[rev-vdW-DF2] a parallel bilayer of WSi2N4 in AbBcBbA BcCaCcB stacking, at +4% biaxial strain, sites lettered from the bottom, anions in capitals (remark: not checked against measurements): perpendicular distance between facing atomic planes of neighbouring layers = 2.970 angstrom, electrostatic potential difference (vacuum above minus vacuum below) = 217.5 mV, rigid-layer shear mode frequency = 17.1 cm^-1, rigid-layer compressional mode frequency = 27.7 cm^-1, atom-averaged electrostatic potential of the upper layer minus that of the lower layer = 213.1 mV